Simulation summary

One impact of a neutral 25 eV Ar atom on hydroxylated monoclinic HfO2(-111), with 2.3 terminal OH, 2.3 bridging OH and 2.3 H2O per nm² (θi = 0°, b = 1.16 Å from H at +0.2 Å and 1.18 Å from O at −0.3 Å relative to the top, T_slab = 0 K) was studied in r2SCAN molecular dynamics (remark: not checked against measurements; a longer run might end differently; one trajectory, not a mean), where its number of the slab's bonds left broken equals 0.00.
Within r2SCAN ΔSCF on r2SCAN+rVV10 geometries, a Br atom (in BBr2; bonded to B; one of 2 alike) of the adsorbed product of the step O-H* + BBr3 → O-BBr2* + HBr on α-cristobalite SiO2(101) with 4.9 single silanols per nm² (coverage 0.61 per nm²) (remark: not checked against measurements; the product may have lower forms) is found to have a core-level Br 3d5/2 binding-energy shift (relative to Br bonded to B in gaseous BBr3) of -0.86 eV, an initial-state part of the Br 3d5/2 shift (relative to Br bonded to B in gaseous BBr3) of -0.28 eV and a final-state (screening) part of the Br 3d5/2 shift (relative to Br bonded to B in gaseous BBr3) of -0.58 eV.